Calculated properties

rhombohedral CoGaSe8V3 in R3m, No. 160, P-for-Se substitution (P_{Se}) (next to 1 Ga and 3 V), 1 in 16 | GGA-PBEsol | total spin moment per cell 5.737 μ_B | maximum local spin moment 0.909 μ_B
cubic PS8V4 in F-43m, No. 216, In-for-vanadium substitution (In_{V}), 1 in 8 | GGA-PBEsol | density of states N(E) averaged over approximately EF ± 0.4 eV 0.549 states/eV per atom | DOS spin polarization near EF -0.30 % | maximum local spin moment 0.338 μ_B
tetragonal ordered YGa0.2Al0.8 in P4/mmm, No. 123, (110)-oriented surface, 10.1 Å film | r²SCAN | mean NN distance 3.088 Å | geometric slab thickness excluding atomic radii 8.151 Å | shortest nearest-neighbor distance 3.049 Å
tetragonal CoP2SrV in I-4m2, No. 119, (100)-oriented surface, 7.6 Å film | r²SCAN | net spin moment 0.38 μ_B/atom
Zn2GaNO2 in Cmc21, (100) surface, 4.8 Å film | SevenNet-0 (machine-learned potential) | surface energy 0.72 J m-2
monoclinic Cu8Pt3 in C2/m, No. 12 | r²SCAN | lattice constant a 8.192 Å | lattice parameter b 3.716 Å | unit-cell parameter c 9.469 Å
monoclinic Nb4Si5Ta2 in C2/c, No. 15, W-for-Ta substitution (WTa), 1 in 8 | SG4 (remark: doubtful: it includes the strain energy of another functional's geometry) | energy of substitution 0.53 eV
monoclinic Cu4Hg2SSeSn2Te6 in Cm, No. 8 | GGA-PBEsol | volume 27.7 Å³/atom
trigonal Cl6CsMgTl in P312, No. 149, S-for-Cl substitution (SCl), 1 in 18 | r²SCAN | energy of substitution 2.60 eV
triclinic AlBi2GaO16V4 in P1, No. 1 | PBE0 (remark: doubtful: it includes the strain energy of another functional's geometry) | ΔE_mix vs. P-1 GaBiV2O8 and P-1 AlBiV2O8 0.677 meV atom⁻¹
cubic Ag7Ni in Fm-3m, No. 225, Cu-for-Ag substitution (CuAg) (next to 12 Ag), 1 in 28 | r²SCAN | lattice constant a 8.035 Å | mean dopant–neighbour distance over the 12 closest atoms 2.803 Å | ΔV_atom/V_atom -1.063 %
cubic AuNi4Zr in F-43m, No. 216 | HLE17 (remark: doubtful: the average over energy may be far from the value at the Fermi level itself, and can even change the other way) | density of states N(E) averaged over approximately EF ± 0.4 eV 0.666 states/eV per atom
rhombohedral GaHf2N in R-3m, No. 166, (11-20)-oriented surface, 9.5 Å film | HSE | density of states N(E) averaged over approximately EF ± 0.2 eV 0.314 states/eV per atom
Zn2In3 in P63/mmc, neutral Zn vacancy, 30-atom cell | r²SCAN | density of states N(E) averaged over approximately EF ± 0.4 eV 0.369 states/eV per atom
Ge5Si7 in P2, neutral Si vacancy (site 2 of 5), 48-atom cell, Ge-rich | WC (remark: doubtful: it includes the strain energy of another functional's geometry) | E_f 2.98 eV
Mg2Cd2Se3Te in Cm | LDA | computed maximum gap around the Fermi energy 0.975 eV | computed energy gap between occupied and unoccupied states 0.975 eV
rhombohedral Cl6MnNa2Pb in R3, No. 146, Br-for-Cl substitution (BrCl) (site 1 of 2), 1 in 24 | TM (remark: doubtful: it includes the strain energy of another functional's geometry) | energy of substitution 0.33 eV
Cd4HgS2Se3 in Cm | Stillinger-Weber (force field) | volume 26.6 Å³/atom
orthorhombic Ag3Al2Au8 in Cmmm, No. 65, (010)-oriented surface, 22.4 Å film | r²SCAN | surface energy 1.12 J m-2
Cu2MnSiS4 in I-42m, (100) surface, 10.6 Å film | WC | net spin moment 0.62 μ_B/atom
Cd4ZnTe5 in I-4, (100) surface, 10.1 Å film | GGA-PBEsol | conduction band minimum below the vacuum level 4.10 eV
orthorhombic Ir2Mo3Ni in Amm2, No. 38 | GGA-PBEsol | density of states N(E) averaged over approximately EF ± 0.4 eV 0.829 states/eV per atom
monoclinic Al2Cl2SSe in Pm, No. 6 | HSE06+D3 | volume 25.3 Å³/atom
monoclinic Pd4YZn8 in C2/m, No. 12 | SOGGA | density of states N(E) averaged over approximately EF ± 0.4 eV 0.441 states/eV per atom